Simulation summary

| Compound | Theory | Remark | Adsorption energy from the free atom (negative if bound) [eV] |
|---|---|---|---|
| lone Cu adatom on an W-doped Cu(100) surface (1/4 of top-layer sites substituted) | RPBE | the same calculation in r2SCAN+rVV10 missed its lab check on metal adatoms; a lower site may have been missed; the added element's arrangement is assumed | -2.908 |